Computed values

Cu2GeO3 (Cm) / HSE12 (remark: doubtful) / computed minimum direct band gap 0.752 eV